Task: estimate the DFT-PBE result for CdSnAs2 (R-3m).
Answer: electronic density of states near the Fermi level (within about 0.2 eV) 0.579 states/eV per atom, ⟨v$_{F}$⟩ 7.419 10⁵ m/s and structural energy difference relative to the I$\bar{4}$2d form 144.2 meV/atom